rev-vdW-DF2 run on the reaction cyclo[CCH2CH(O)CHCHCH]* + O* → cyclo[CCHCH(O)CHCHCH]* + OH* on Mo(110) (remark: this method missed its lab check) finished: energy barrier measured from the isolated adsorbed reactants = 1.44 eV
DD-r2SCAN run on ZB InP, In vacancy, lowest-energy configuration for each charge state finished: (3−/2−) triple acceptor level above the valence band = 0.97 eV, linear pressure coefficient of ε(-2/-3) − E_VBM = -20 meV/GPa, d[EC − ε(-2/-3)]/dP = 108 meV/GPa